Simulation summary

crystal & symmetry & system & theory & remark & Hf-177 isotropic HFCC [MHz] & ¹⁷⁷Hf anisotropic hyperfine parameter b (A∥ = a + 2b) [MHz] \\
\hline
monoclinic HfO2 & P21/c & C on O's site next to Nb on Hf's site, charge -2, spin 1/2, on the O site with 4 Hf at a mean 2.20 Å, about C1 symmetry, nucleus: Hf with 7 O at 2.05 to 2.27 Å, 3.43 Å from the atom with the most spin & PBEsol on HSE06 geometries & hardly checked against measurements for such a metal; the isotropic part lacks core polarization & 13.9 & -0.15 \\